First-principles data

free-standing (101) slab of nonpolar orthorhombic (Pbcn) ZrO₂ with 8 cation layers, Miller indices referred to a 5.0 × 5.6 × 5.2 Å cell, 3 H₂O adsorbed per 41 Å² surface cell on each side
functional: r2SCAN+rVV10
remark: this method missed its lab check; the Pbcn crystal isn't quite a minimum
surface energy (mean of both faces, relative to the crystal and free H2O at 0 K): -0.14 J/m2

slab model of the orthorhombic Pca21 Hf₀.₅Zr₀.₅O₂ (111) surface (free-standing, 4 cation layers), polar direction c, Hf/Zr/Hf/Zr plane sequence, 1×2 slab cell, O²⁻ addition (positive face) and removal (negative face), 1 of each per 91 Å² cell
functional: r2SCAN+rVV10
remark: not checked against measurements
surface energy (mean of both faces): 1.60 J/m2
energy relative to the bulk monoclinic (P21/c) phase: 605.4 meV per cation
energy of the crystal that it was cut from relative to the bulk monoclinic (P21/c) phase: 38.7 meV per cation
energy change from the bare film (per pair of charges put on the faces, negative if favorable): -0.333 eV
vacuum level at the polarization's positive face minus that at its negative face: 0.18 eV
change in ionisation energy from the bare film (from the bulk band edge, mean of both faces): -0.07 eV

a free-standing (-101) film of 8 cation layers cut from monoclinic (P21/c) HfO2, with 3 × (O replaced by 2 F) on each face per 35 Å² cell
functional: LDA on r2SCAN+rVV10 geometries
remark: not checked against measurements
surface energy (mean of both faces, relative to the crystal and free HF and H2O at 0 K): -0.96 J/m2
energy relative to the bulk monoclinic (P21/c) phase and free HF and H2O at 0 K: -258.6 meV per cation
energy change from the bare film (per O replaced by 2 F, taking up HF and giving off H2O, negative if favorable): -1.926 eV
magnitude of the difference between its faces' vacuum levels: 0.01 eV

suspended 4-cation-layer-thick TiO₂ membrane cut parallel to the (101) plane of anatase (I41/amd), 2×1 slab, 2 NH replacing as many O per surface per 39 Å² cell
functional: r2SCAN+rVV10
remark: not checked against measurements
surface energy (mean of both faces, relative to the crystal and free NH3 and H2O at 0 K): 1.60 J/m2
energy change from the bare film (per O replaced by NH, taking up NH3 and giving off H2O, negative if favorable): 0.915 eV